Calculated properties

chalcopyrite CuGaTe2 (space group I-42d) was studied in the study of doping limits (r2SCAN+rVV10, against HSE06's band edges), where its n-type doping limit below the conduction-band bottom equals 0.765 eV and its p-type doping limit above the valence-band top equals -0.41 eV.